Computed values

Within r²SCAN+rVV10, KTlZn2Cl8 [C2/m] is found to have a Vzz at the K nucleus of -1.70 ×10²¹ V/m², an asymmetry parameter η of the K EFG tensor of 0.20, an unsigned quadrupole coupling constant (QCC) of K of 2.48 MHz, a highest ν_NQR(K) of 1.25 MHz, a Vzz at the Tl nucleus of -5.05 ×10²¹ V/m² and an asymmetry parameter η of the Tl EFG tensor of 0.47.
Within r²SCAN+rVV10, monoclinic Al2Na2SSe3 [C2] is found to have a Vzz at the Na nucleus of 1.06 ×10²¹ V/m², an asymmetry parameter η of the Na EFG tensor of 0.22, an unsigned quadrupole coupling constant (QCC) of Na of 2.65 MHz, a highest ν_NQR(Na) of 1.34 MHz, a Vzz at the Al nucleus of 1.29 ×10²¹ V/m² and an asymmetry parameter η of the Al EFG tensor of 0.38.
Within DFT (r2SCAN), trigonal Ba3O9Sn2Ti [P-3m1] is found to have a Vzz at the Ti nucleus of 0.36 ×10²¹ V/m², an asymmetry parameter η of the Ti EFG tensor of 0.00, an unsigned quadrupole coupling constant (QCC) of Ti of 2.15 MHz, a highest ν_NQR(Ti) of 0.460 MHz, a Vzz at the Sn nucleus of -0.19 ×10²¹ V/m² and an asymmetry parameter η of the Sn EFG tensor of 0.00.
orthorhombic AgPd2Y3 [Cmmm] was studied in DFT (r2SCAN), where its Vzz at the Pd nucleus equals -1.44 ×10²¹ V/m², its asymmetry parameter η of the Pd EFG tensor equals 0.06, its unsigned quadrupole coupling constant (QCC) of Pd equals 22.9 MHz, its highest ν_NQR(Pd) equals 6.87 MHz, its Vzz at the Ag nucleus equals -1.57 ×10²¹ V/m² and its asymmetry parameter η of the Ag EFG tensor equals 0.82.
Within DFT (r2SCAN), ScRhSn [P-62m] is found to have a Vzz at the Sc nucleus of 1.46 ×10²¹ V/m², an asymmetry parameter η of the Sc EFG tensor of 0.26, an unsigned quadrupole coupling constant (QCC) of Sc of 7.75 MHz, a highest ν_NQR(Sc) of 1.65 MHz, a Vzz at the Sn nucleus of 13.8 ×10²¹ V/m² and an asymmetry parameter η of the Sn EFG tensor of 0.43.
AgCu(SeO4)2 [P-1] was studied in r²SCAN+U, where its Vzz at the Se nucleus equals 0.83 ×10²¹ V/m² and its asymmetry parameter η of the Se EFG tensor equals 0.81.
Within DFT (r2SCAN), tetragonal InMgPt4Sc2 [P4/mmm] is found to have a Vzz at the Mg nucleus of 0.23 ×10²¹ V/m², an asymmetry parameter η of the Mg EFG tensor of 0.00, an unsigned quadrupole coupling constant (QCC) of Mg of 1.10 MHz, a highest ν_NQR(Mg) of 0.331 MHz, a Vzz at the In nucleus of -0.50 ×10²¹ V/m² and an asymmetry parameter η of the In EFG tensor of 0.00.
triclinic EuNaP2S6 [P-1] was studied in DFT (r2SCAN), where its Vzz at the Na nucleus equals 0.83 ×10²¹ V/m², its asymmetry parameter η of the Na EFG tensor equals 0.64, its unsigned quadrupole coupling constant (QCC) of Na equals 2.08 MHz and its highest ν_NQR(Na) equals 1.11 MHz.